First-principles data

compound  space group  case  theory  remark  result  measured
Nb5Ge3  Fmmm  neutral Ge-site vacancy (V_Ge) (10-fold site), 32-atom supercell  GGA-PBE  -  density of states within about 0.4 eV of the Fermi level 0.479 states/eV per atom  -
metallic silver  -  (001) facet, 8.2 Å thick  r²SCAN  -  calculated band gap 0.00 eV  bulk Ag (Fm-3m): band gap 0 eV (a metal, no gap)
CoNiGeSi  Pmc21  (010) facet, 5.8 Å thick  SevenNet-l3i5 (machine-learned potential)  -  surface energy 1.61 J/m2  -
ordered Si0.5Ge0.5  Pmm2  (010) facet, 21.8 Å film with H-terminated surfaces  HSE06@PBE  -  ionization energy 4.82 eV  -
CoNi3Si8  Pmmm  -  GGA-PBEsol  -  density of states within about 0.4 eV of the Fermi level 0.177 states/eV per atom  -
MgCuAs  P4/nmm  neutral As self-interstitial (As_i), 24-atom supercell  GGA-PBE  -  density of states within about 0.4 eV of the Fermi level 0.133 states/eV per atom  -
Al6P5N  P31m  neutral Al-site vacancy (V_Al) (site 1 of 3), 36-atom supercell  GGA-PBE  -  largest shift of a host atom 1.634 Å  -
Si2CGe  Pmn21  -  GGA-PBE  -  lattice constant a 3.541 Å; lattice constant b 7.170 Å; lattice constant c 4.993 Å; density 3.688 g/cm³; mean distance to the nearest neighbour 2.032 Å; mean distance from Ge to its 3 nearest neighbours 2.080 Å  -
ordered Sn0.75Si0.25O2  C2  -  LAK  doubtful: it includes the strain energy of another functional's geometry  formation energy -1.92 eV/atom  -
chromium orthoborate  R-3c  -  GGA-PBE  -  largest spin moment on one atom 2.824 μB  -
MgZnSi2O6  R3  -  HSE06@PBE  -  calculated band gap 6.28 eV  -
Ta3Nb3S4O4  Pm  -  rSCAN  doubtful: it includes the strain energy of another functional's geometry  formation energy -1.59 eV/atom  -
yttrium(III) fluoride  Pm-3m  -  DFT-LDA  doubtful  hole mass (harmonic mean over directions) 4.440 m_e  -
SnHf3O8  C2/m  -  GGA-PBEsol  -  volume 12.4 Å³/atom  -
W2MoGe2Si4  Imm2  neutral Ge vacancy, 27-atom cell  TPSS  -  density of states within about 0.4 eV of the Fermi level 0.358 states/eV per atom  -
Mg3HgSTe3  P3m1  (11-20) facet, 6.7 Å thick  PW91  -  calculated smallest direct gap 2.216 eV  -
TiAl4  R-3m  (11-20) facet, 4.4 Å thick  GGA-PBEsol  doubtful: it includes the strain energy of another functional's geometry  surface energy 1.34 J/m2  -
chromium silicon tritelluride  R-3  ultrathin sheet, layer count 1  r2SCAN+rVV10  -  mean electron effective mass 0.36 m_e  -
In3Al2As2Sb3  Imm2  -  SevenNet-l3i5 (machine-learned potential)  -  lowest optical phonon at the zone centre (negative if imaginary) 32.94 cm⁻¹  -
ordered BaSi1.5Ge0.5  Imm2  (010) facet, 4.7 Å thick  GGA-PBEsol  -  density of states within about 0.2 eV of the Fermi level 0.530 states/eV per atom  -
ordered Hf0.25Ti0.75  Imm2  -  PET-MAD-S 1.6 (machine-learned potential)  -  energy of mixing from Hf and Ti in the P63/mmc structure 38.88 meV/atom  -
guanajuatite (dibismuth triselenide)  -  (001) facet, 11.4 Å thick  MACE-MPA-0 (machine-learned potential)  -  surface energy 0.17 J/m2  -
CoAuSi2  Pmn21  (100) facet, 5.2 Å thick  GGA-PBEsol  -  surface energy 1.58 J/m2  -
LaIrSi3  I4mm  Al atom occupying a Si lattice site (Al_Si) (5-fold site), site fraction 1/15  r²SCAN  -  substitution energy 0.23 eV  -